crystal	space group	case	method	remark	result
alpha-germanium monoselenide	-	As dopant on a Ge site, using elemental reference phases for the atomic chemical potentials	hybrid DFT (HSE06)	not checked against measurements	formation energy E_f of the defect with charge +1 for a Fermi level at the top of the valence band 0.12 eV
ordered In0.25Al0.75As	#215	Ca dopant on an In site, ordered phase of the alloy, optimal growth conditions for incorporation, chemical potentials of -2.56 eV (Ca) and -0.74 eV (In) relative to their elemental references	r2SCAN with HSE06 band edges	not converged with the cell's size; not checked against measurements	formation energy E_f of the defect with charge 0 for a Fermi level at the top of the valence band 2.28 eV
ordered Hf0.5Zr0.5O2	#65	Cu dopant on a Zr site, dopant-favourable growth limit, (Δμ_Cu, Δμ_Zr) = (-0.47, -9.04) eV with respect to the elements	r2SCAN with HSE06 band edges	the host itself is unstable; the chemical potentials are unsure; not checked against measurements	formation energy E_f of the defect with charge +3 for a Fermi level at the top of the valence band 2.36 eV; formation energy E_f of the defect with charge +2 for a Fermi level at the top of the valence band 2.52 eV; formation energy E_f of the defect with charge +1 for a Fermi level at the top of the valence band 3.12 eV; formation energy E_f of the defect with charge 0 for a Fermi level at the top of the valence band 4.08 eV; formation energy E_f of the defect with charge -1 for a Fermi level at the top of the valence band 4.11 eV; formation energy E_f of the defect with charge -2 for a Fermi level at the top of the valence band 6.06 eV
ordered Ga0.25Al0.75P	#215	Ca dopant on an Al site, ordered alloy, elemental reference states for all atomic chemical potentials	hybrid DFT (HSE06)	not converged with the cell's size; not checked against measurements	formation energy E_f of the defect with charge 0 for a Fermi level at the top of the valence band 2.02 eV